{"formula": "NbPd14Au", "sg": "P4/mmm", "case": "neutral Pd vacancy (site 2 of 5), 32-atom cell", "xc": "mBEEF", "density of states within about 0.4 eV of the Fermi level [states/eV per atom]": 1.053}
{"formula": "Ni₄RhTa", "sg": "No. 216", "case": "neutral nickel vacancy (VNi), 24 atoms/cell", "xc": "DFT (r2SCAN)", "density of states within about 0.4 eV of the Fermi level [states/eV per atom]": 1.125}
{"formula": "In₃Pd₁₂W", "sg": "No. 123", "case": "neutral palladium vacancy (VPd) (site 4 of 5), 32 atoms/cell", "xc": "DFT (r2SCAN)", "density of states within about 0.4 eV of the Fermi level [states/eV per atom]": 0.490}
{"formula": "W3MoGeSi7", "sg": "Imm2", "case": "Zr substituting for W (next to 1 Ge and 9 Si), 1 in 9", "xc": "DFT (r2SCAN)", "density of states within about 0.4 eV of the Fermi level [states/eV per atom]": 0.197}
{"formula": "Fe₄YSi₂", "sg": "No. 136", "xc": "DFT (LDA)", "density of states within about 0.4 eV of the Fermi level [states/eV per atom]": 0.895, "spin polarisation near the Fermi level [%]": -14.56, "largest spin moment on one atom [μB]": 1.049}
{"formula": "AlCoSi", "sg": "No. 11", "xc": "hybrid DFT (HSE06)", "remark": "doubtful: the average over energy may be far from the value at the Fermi level itself, and can even change the other way", "density of states within about 0.4 eV of the Fermi level [states/eV per atom]": 0.338}
{"formula": "MoV3S8", "sg": "P1", "case": "N substituting for S (site 5 of 8), 1 in 16", "xc": "rVV10", "density of states within about 0.4 eV of the Fermi level [states/eV per atom]": 0.492, "spin polarisation near the Fermi level [%]": -5.67, "net spin moment of the cell [μB]": 3.006, "largest spin moment on one atom [μB]": 0.763}
{"formula": "CaCu2P2", "sg": "P4/nmm", "xc": "DFT (r2SCAN)", "density of states within about 0.4 eV of the Fermi level [states/eV per atom]": 0.294}
{"formula": "B2 AlRu", "sg": "No. 221", "case": "gadolinium substituting for ruthenium (GdRu), 6.25% Gd doping", "xc": "HISS", "density of states within about 0.4 eV of the Fermi level [states/eV per atom]": 0.371, "spin polarisation near the Fermi level [%]": 0.88, "net spin moment of the cell [μB]": 8.122, "largest spin moment on one atom [μB]": 7.261}
{"formula": "Zn₄Au₃RhLa₂", "sg": "No. 115", "case": "neutral rhodium on the gold site (RhAu) (5-fold site), 30 atoms/cell", "xc": "HSE03", "density of states within about 0.4 eV of the Fermi level [states/eV per atom]": 0.500}
{"formula": "MnW₃V₄", "sg": "No. 123", "case": "neutral tungsten vacancy (Vac_W) (8-fold site), 32 atoms/cell", "xc": "DFT (r2SCAN)", "density of states within about 0.4 eV of the Fermi level [states/eV per atom]": 0.755}
{"formula": "IrLa₂Ge₃", "sg": "No. 191", "case": "palladium substituting for iridium (PdIr), site fraction 1/4", "xc": "r2SCAN+D3(BJ)+SOC", "density of states within about 0.4 eV of the Fermi level [states/eV per atom]": 0.402}
{"formula": "Cu₄Pd₈Y", "sg": "No. 12", "case": "neutral palladium vacancy (VPd) (14-fold site), 26 atoms/cell", "xc": "AM05", "density of states within about 0.4 eV of the Fermi level [states/eV per atom]": 0.857}
{"formula": "MgTiPtPd", "sg": "F-43m", "xc": "DFT (r2SCAN)", "density of states within about 0.4 eV of the Fermi level [states/eV per atom]": 0.721}
{"formula": "AgP₂F₁₂", "sg": "No. 2", "xc": "vdW-DF3-opt2", "remark": "doubtful: the average over energy may be far from the value at the Fermi level itself, and can even change the other way", "density of states within about 0.4 eV of the Fermi level [states/eV per atom]": 0.211}
{"formula": "Pt₃YP", "sg": "No. 6", "case": "neutral platinum vacancy (VPt) (12-fold site), 30 atoms/cell", "xc": "DFT-PBEsol", "density of states within about 0.4 eV of the Fermi level [states/eV per atom]": 0.494}
{"formula": "CuAgZr", "sg": "No. 187", "case": "neutral zirconium vacancy (VZr), 36 atoms/cell", "xc": "DFT-PBEsol", "density of states within about 0.4 eV of the Fermi level [states/eV per atom]": 0.678}
{"formula": "NiAs-type SnPt", "sg": "No. 194", "xc": "WC", "density of states within about 0.4 eV of the Fermi level [states/eV per atom]": 0.378}
{"formula": "LaY3Si4", "sg": "Cm", "xc": "hybrid DFT (HSE06)", "density of states within about 0.4 eV of the Fermi level [states/eV per atom]": 0.495}
{"formula": "SnIn₂AgAu₂", "sg": "No. 115", "case": "neutral tin on the silver site (SnAg), 24 atoms/cell", "xc": "hybrid DFT (HSE06)", "remark": "doubtful", "density of states within about 0.4 eV of the Fermi level [states/eV per atom]": 0.282}
{"formula": "In₅AuLa", "sg": "No. 123", "case": "neutral indium on the lanthanum site (InLa), 28 atoms/cell", "xc": "DFT-PBEsol", "density of states within about 0.4 eV of the Fermi level [states/eV per atom]": 0.453}
{"formula": "PdCuSn2", "sg": "P-3m1", "case": "neutral Sn-on-Cu antisite, 36-atom cell", "xc": "DFT (r2SCAN)", "density of states within about 0.4 eV of the Fermi level [states/eV per atom]": 0.324}
{"formula": "Ru₆WTa₅", "sg": "No. 71", "xc": "HISS", "density of states within about 0.4 eV of the Fermi level [states/eV per atom]": 0.369}
{"formula": "AuPd₂Pt", "sg": "No. 12", "case": "silver substituting for gold (AgAu), site fraction 1/9", "xc": "r2SCAN+SOC", "density of states within about 0.4 eV of the Fermi level [states/eV per atom]": 1.137}
{"formula": "Zr₅HfN₅", "sg": "No. 2", "case": "niobium substituting for zirconium (NbZr) (site 3 of 3), site fraction 1/15", "xc": "hybrid DFT (HSE06)", "density of states within about 0.4 eV of the Fermi level [states/eV per atom]": 0.313}
{"formula": "ordered Ba₀.₅Ca₀.₅Au", "sg": "No. 123", "xc": "hybrid DFT (HSE06)", "density of states within about 0.4 eV of the Fermi level [states/eV per atom]": 0.576}
{"formula": "AlZn₄Ca₂Ge₃", "sg": "No. 115", "case": "neutral aluminum self-interstitial (Alᵢ), 40 atoms/cell", "xc": "hybrid DFT (HSE06)", "density of states within about 0.4 eV of the Fermi level [states/eV per atom]": 0.169}
{"formula": "Ru₂CsAs₂", "sg": "No. 139", "case": "neutral ruthenium on the arsenic site (RuAs), 25 atoms/cell", "xc": "DFT (r2SCAN)", "density of states within about 0.4 eV of the Fermi level [states/eV per atom]": 0.624}
{"formula": "BiAu₃Ca₄", "sg": "No. 166", "xc": "hybrid DFT (HSE06)", "density of states within about 0.4 eV of the Fermi level [states/eV per atom]": 0.379, "shear modulus (Hill average) [GPa]": 18.45, "Young's modulus (Hill average) [GPa]": 47.78, "elastic constant C11 [GPa]": 76.62, "elastic constant C12 [GPa]": 35.48, "elastic constant C13 [GPa]": 27.24}
{"formula": "Sc₆Mg₂N", "sg": "No. 225", "xc": "DFT-PBEsol", "density of states within about 0.4 eV of the Fermi level [states/eV per atom]": 1.128}
{"formula": "TiAuAl", "sg": "I4mm", "case": "In substituting for Al, 1 in 9", "xc": "SCAN", "density of states within about 0.4 eV of the Fermi level [states/eV per atom]": 0.574}
{"formula": "Sc₅SeS₅", "sg": "No. 2", "xc": "DFT-PBEsol", "remark": "doubtful: it relaxed to a cell whose proportions differ from the given one's by over 8%", "density of states within about 0.4 eV of the Fermi level [states/eV per atom]": 0.373}